Crystal & System & Theory & Remark & Initial-state Ga 1s binding-energy shift (relative to its element's mean in the defect-free film) [eV] & Initial-state Ga 1s binding-energy shift (relative to the same atom without the defect) [eV] \\
\hline
amorphous Ga-Zn oxide (Ga:Zn = 5:1) & Ga atom (bonded to 5 O; 2.95 Å from the defect) at interstitial H (charge -1; as H on metal; nearest metals Ga at 1.6 Å, Zn at 2.2 Å, Zn at 2.8 Å, Ga at 2.9 Å and Ga at 3.0 Å) & r2SCAN & not checked against measurements; a learned potential made the glass; usually not the lowest form at this charge; without the cell's charged background, about 0.2 eV higher per unit of positive charge; with the core hole its sign may differ & -0.08 & 0.05 \\
amorphous In-Ga-O with In:Ga = 1:5 & Ga atom (bonded to 4 O; 3.48 Å from the defect) at an O vacancy holding one H (charge +1; as H on metal; the missing O was bonded to 1 In and 2 Ga; nearest metals Ga at 1.6 Å, Ga at 2.0 Å, In at 2.5 Å, Ga at 3.3 Å and Ga at 3.6 Å) & r2SCAN & not checked against measurements; a learned potential made the glass; without the cell's charged background, about 0.2 eV higher per unit of positive charge; with the core hole its sign may differ & -0.03 & 0.10 \\
amorphous Ga-Zn-O with Ga:Zn = 1:1 & Ga atom (neighbours O at 1.83, 1.87, 1.88 and 2.03 Å; nearest metal Zn at 2.89 Å; 2.4 Å from the defect) at interstitial H (charge +1; as a hydroxyl; nearest metals Ga at 2.4 Å, Ga at 2.4 Å, Zn at 2.5 Å, Zn at 2.6 Å and Zn at 2.9 Å) & r2SCAN & not checked against measurements; a learned potential made the glass; without the cell's charged background, about 0.2 eV higher per unit of positive charge; with the core hole its sign may differ & 0.61 & 0.70 \\
amorphous Ga2O3 & Ga atom (bonded to 4 O; 2.31 Å from the defect) at an O vacancy with one H 2.1 Å away (charge -1; as H on metal; the missing O was bonded to 3 Ga; the metals nearest to the vacant site are Ga at 1.4 Å, Ga at 1.6 Å, Ga at 2.2 Å, Ga at 3.2 Å and Ga at 3.6 Å) & r2SCAN & not checked against measurements; a learned potential made the glass; metals trap two of the electrons; without the cell's charged background, about 0.2 eV higher per unit of positive charge; with the core hole its sign may differ & 0.10 & -0.02 \\